{"compound": "LiCNS", "space_group": "P63mc", "method": "DFT (LDA)", "direction-averaged hole mass mh (harmonic mean) [m₀]": 1.407}
{"compound": "Cd₂SSe", "space_group": "Pm", "system": "-1.5% uniaxial strain along [100]", "method": "DFT (LDA)", "direction-averaged hole mass mh (harmonic mean) [m₀]": 0.196}